Simulation summary

Pa3CsO2N4 (C2/m, monoclinic) by r2SCAN+rVV10 → magnetic moment per atom 0.0 μB per atom
Mo3Na4As3F (P6_3/m, hexagonal) by a learned potential, on a structure that the potential relaxed and DFT didn't → volume of the MLFF-optimized structure without DFT optimization 19.38 Å3/atom, ΔE_f with both energy and relaxation from an ML potential instead of DFT -0.764 eV/atom, ΔE_MLIP vs. competing phases (MLIP-relaxed, not DFT-relaxed) 93 meV per atom
(10-10)-oriented Al3Ho surface (P6_3/mmc, hexagonal) by r2SCAN meta-GGA → surface energy γ 1.2 J m⁻²
CdSeS (P2_13, cubic), H_i by the study of a defect (r2SCAN+rVV10, against HSE06's band edges) → defect formation energy at mid-gap under the most favorable growth conditions 0.95 eV
NdCuO3 (Pbcm), (111) surface, on: anion by r2SCAN meta-GGA → ΔE_H* (anion site) -1.90 eV
Mg12AsTe10Br (P-42m, tetragonal) by r2SCAN+rVV10 → magnetic moment per atom 0.0 μB per atom
Zr2CN4 (Immm, orthorhombic) by r2SCAN meta-GGA → ρ 3.93 g cm⁻³, cohesive energy E_c 6.70 eV/atom
W8MnCu6PbO32 (C2, monoclinic) by r2SCAN+U → average volume per atom 11 Å3/atom
LiIr2Te4 (P-3m1) by r2SCAN+rVV10 → formation enthalpy -0.5 eV/atom
MgZnGaSbN4 (Pc), (010) surface by r2SCAN meta-GGA → VBM depth below vacuum 5.1 eV
Zn7CoSe8 (F-43m) by r2SCAN meta-GGA → formation enthalpy -0.8 eV/atom
Cd6Na12Te11 (Cm, monoclinic) by r2SCAN+rVV10 → formation enthalpy -0.8 eV/atom
GdBi10CrGe12Te36 (C2) by r2SCAN+rVV10 → bulk modulus B 23 GPa
Cs6SbTe5O11F7 (P1, triclinic) by HSE06 hybrid DFT → computed energy gap 5.0 eV
Al2GeTe (I-42d, tetragonal) by r2SCAN+rVV10 → rigidity modulus 33 GPa, Young's modulus 82 GPa
Au2PtBa2 (Cmce, orthorhombic) by r2SCAN meta-GGA → average volume per atom 27 Å3/atom